Ru(0001) slab with a single Ga-for-Ru substitution at 4.2 Å depth by RPBE on rescaled rev-vdW-DF2 geometries (remark: the same calculation in rev-vdW-DF2 missed its lab check on pure metals) → reaction energy of Ga-for-Ru substitution by GaH3 gas, with 3/2 H2(g) and solid Ru as by-products -1.18 eV
Ag in place of one Rh atom 4.5 Å below the stepped Rh(211) surface by r2SCAN+rVV10 on rescaled rev-vdW-DF2 geometries (remark: the same calculation in rev-vdW-DF2 missed its lab check on pure metals; the slab may have a lower magnetic state) → E_sub (Ag replacing Rh, solid Ag and Rh as references) 1.18 eV
single Ge-for-Si substitution 3.3 Å under the mixed Ni–Si termination of NiSi(010), unit cell with b < a < c by r2SCAN+rVV10 on rescaled rev-vdW-DF2 geometries (remark: the same calculation in rev-vdW-DF2 missed its lab check on pure metals) → E_sub (Ge replacing Si, solid Ge and Si as references) 0.47 eV, impurity segregation energy, E(this site) − E(same site type 5.0 Å deep) -0.02 eV
N in place of one Mo atom 2.1 Å below the Mo(110) surface, N relaxes off the site by rev-vdW-DF2 (remark: this method missed its lab check on pure metals) → reaction energy of N-for-Mo substitution by NH3 gas, with 3/2 H2(g) and solid Mo as by-products 2.01 eV, impurity segregation energy, E(this site) − E(same site type 4.4 Å deep) -0.18 eV
Si-terminated C54-TiSi2(111) with one Ti atom 1.0 Å below the surface replaced by Sn, indexed with a < b < c, Sn off-site after relaxation by RPBE on rescaled rev-vdW-DF2 geometries (remark: the same calculation in rev-vdW-DF2 missed its lab check on pure metals; the clean surface is partly reconstructed) → energy to substitute tin for titanium, with solid α-tin and solid titanium as reservoirs 1.93 eV, impurity segregation energy, E(this site) − E(same site type 4.7 Å deep) -2.64 eV
CoSi2(110) slab with one Ru atom substituted at the Co site 1.9 Å below its Co/Si-terminated surface by BEEF-vdW on rescaled rev-vdW-DF2 geometries (remark: the same calculation in rev-vdW-DF2 missed its lab check on pure metals; metastable, as the impurity lies lower away from the site) → incorporation energy of Ru in place of Co with respect to crystalline Ru and ferromagnetic crystalline Co 0.72 eV, impurity segregation energy, E(this site) − E(same site type 3.8 Å deep) -0.05 eV
Ir(111) slab with a single B-for-Ir substitution at 4.4 Å depth, structural relaxation displaces boron from the site by BEEF-vdW on rescaled rev-vdW-DF2 geometries (remark: the same calculation in rev-vdW-DF2 missed its lab check on pure metals) → reaction energy of B-for-Ir substitution by BH3 gas, with 3/2 H2(g) and solid Ir as by-products 0.78 eV
Si-terminated (112) slab of tetragonal MoSi2 with Rh substituted at one Si site 0.5 Å below the surface by rev-vdW-DF2 (remark: this method missed its lab check on pure metals; metastable, as a structure with a displaced host atom lies lower) → E_sub (Rh replacing Si, solid Rh and Si as references) 0.12 eV, impurity segregation energy, E(this site) − E(same site type 4.4 Å deep) -2.21 eV
Sn in place of one W atom 2.2 Å below the W(110) surface by BEEF-vdW on rescaled rev-vdW-DF2 geometries (remark: the same calculation in rev-vdW-DF2 missed its lab check on pure metals) → energy to substitute tin for tungsten, with solid α-tin and solid tungsten as reservoirs 2.05 eV, impurity segregation energy, E(this site) − E(same site type 4.4 Å deep) 0.17 eV
Hf in place of one Nb atom 4.1 Å below the Si-terminated NbSi2(10-12) surface by r2SCAN+rVV10 on rescaled rev-vdW-DF2 geometries (remark: the same calculation in rev-vdW-DF2 missed its lab check on pure metals) → E_sub (Hf replacing Nb, solid Hf and Nb as references) 0.31 eV